DFT results

Formula & Symmetry & Theory & Modulus of the Nb atomic spin moment with SO coupling [Bohr magnetons] & Modulus of the V atomic spin moment with SO coupling [Bohr magnetons] & Total spin moment (SOC included) [μB per formula unit] \\
\hline
Nb2VTe2Se4 & P3m1, No. 156 & r²SCAN+rVV10 & 0.55 & 1.18 & 0.73 \\